Computed values

## MoCuAl4 (space group I4/mmm), neutral Cu vacancy, 24-atom cell, from the pure elements
SevenNet-0 (machine-learned potential) results
remark: doubtful: it relaxed to a cell whose proportions differ from the given one's by over 8%
formation energy E_f: 0.49 eV

## WMoC (space group P-3m1, no. 164), neutral W vacancy (V(W)), 24-atom cell
r2SCAN meta-GGA results
mean radial shift ⟨Δr⟩ of the defect's first neighbours (negative if inward): -0.056 Å
displacement d_max of the most displaced host atom: 0.075 Å

## (001)-oriented A15 molybdenum surface, 3.1 Å film
DFT-LDA results
remark: doubtful: it includes the strain energy of another functional's geometry
specific surface energy: 3.28 J m-2
experiment: Mo (phase not stated): mean surface energy = 1.96 J/m² (at the melting point)

## Ni5Co2Cu4 (space group Cm, no. 8)
MACE-MPA-0 (machine-learned potential) results
formation enthalpy: 0.06 eV/atom

## LaGa2Ge2 (space group P-3m1, no. 164), neutral Ga vacancy (V(Ga)), 30-atom cell
r2SCAN+D3(BJ) results
electronic DOS in a window of about ±0.4 eV centered on the Fermi energy: 0.277 states/eV per atom

## (110)-oriented Sr2Rh3Sb4 surface (space group Fmmm, no. 69), 10.3 Å film
r2SCAN meta-GGA results
average nearest-neighbour interatomic distance: 2.709 Å
extent of the slab's atomic coordinates along the surface normal: 10.33 Å
minimum nearest-neighbour distance: 2.516 Å

## Ca6In2O (space group Fm-3m, no. 225)
OFR2 results
remark: doubtful
electronic DOS in a window of about ±0.4 eV centered on the Fermi energy: 0.692 states/eV per atom

## Li2ClBr (space group P-4m2), neutral Br-on-Cl antisite, 32-atom cell
r2SCAN meta-GGA results
mean radial shift ⟨Δr⟩ of the defect's first neighbours (negative if inward): 0.126 Å
displacement d_max of the most displaced host atom: 0.126 Å

## CsAlSe2 (space group C2/c, no. 15)
HSEsol results
computed bandgap energy: 3.60 eV

## Mg2Pd4Sn3 (space group C2/m, no. 12)
SevenNet-l3i5 (machine-learned potential) results
lowest optical-branch frequency at the BZ center (negative for an imaginary mode): 40.26 cm^-1

## NiV2F12 (space group P-1, no. 2)
HISS results
computed bandgap energy: 4.03 eV

## η-manganese(II) nitride
r2SCAN meta-GGA results
remark: not the ground state
volume: 10.4 A^3/atom

## La4Zn3Si5 (space group P-6m2, no. 187)
MS0 results
electronic DOS in a window of about ±0.4 eV centered on the Fermi energy: 0.428 states/eV per atom

## ordered AuBr0.5I0.5 (space group P4_2cm, no. 101), two-dimensional crystal, 4 layers
rVV10 results
remark: doubtful
electron affinity: 3.37 eV

## Hf3Co2Ni2Si5 (space group Pmm2), neutral H interstitial, 24-atom cell, from the pure elements
HSE06 hybrid DFT results
remark: doubtful: it includes the strain energy of another functional's geometry
formation energy E_f: 0.10 eV

## MnRh2Sb (space group I4/mmm), (100) surface, 8.2 Å film
DFT (PBEsol) results
magnetic moment: 1.06 μB/atom